HISS run on F on O's site in amorphous InGaZnO4 of low density (5.53 g/cm³), at an O site originally bonded to Ga at 1.83 Å, Zn at 1.98 Å, In at 2.16 Å, Zn at 2.49 Å (remark: a learned potential made the glass; not checked against measurements; one site in one model) finished: reaction energy for filling the oxygen vacancy with ½F₂ (charge state 0 → +1, Fermi level at the CBM, negative if favorable) = -4.49 eV, reaction energy for filling the oxygen vacancy with ½F₂ (charge state +2 → +1, Fermi level at the CBM, negative if favorable) = -6.05 eV